When an O atom (bonded to 1 In, 1 Ga and 1 Zn; 3.21 Å from the defect) at an O vacancy (charge 0; the missing O was bonded to 1 In, 1 Ga and 1 Zn; nearest metals Zn at 2.2 Å, In at 2.2 Å, Ga at 2.6 Å, Zn at 3.2 Å and Zn at 3.3 Å) in low-density non-crystalline InGaZnO4 (mass density 5.53 g/cm³) is calculated with HSE06 on r²SCAN geometries (remark: such values missed their lab check; a learned potential made the glass; it may ionize in a larger cell), the quadrupole coupling C_Q of ¹⁷O is 5.76 MHz.